{"formula": "InGaZnO4 with an amorphous structure", "case": "Zn atom (bonded to 4 O; 3.82 Å from the defect) at an O vacancy (charge +2; the missing O was bonded to 1 In, 1 Ga and 2 Zn; nearest metals Zn at 1.9 Å, Ga at 2.4 Å, Zn at 2.5 Å, In at 2.6 Å and Ga at 3.4 Å)", "xc": "r2SCAN meta-GGA", "remark": "not checked against measurements; a learned potential made the glass; includes a lasting rearrangement of the glass; without the cell's charged background, about 0.2 eV higher per unit of positive charge; with the core hole its sign may differ", "Zn 1s binding energy shift in the initial-state approximation, relative to the Zn mean in the pristine film [eV]": 0.14, "ΔEB(Zn 1s, initial state) with respect to the same site in the defect-free cell [eV]": -0.16}